Computed values

With r2SCAN+rVV10, we obtain for initially bare Cu(100), after adsorbing 7.9 Cl per nm² (1.01 nm² cell) (remark: from a provisional projection) a mean ICOHP per Cl-Cu bond, added Cl with 4 Cu neighbors of -1.00 eV and an average Cl–Cu ICOBI of added Cl atoms coordinated to 4 Cu of 0.13.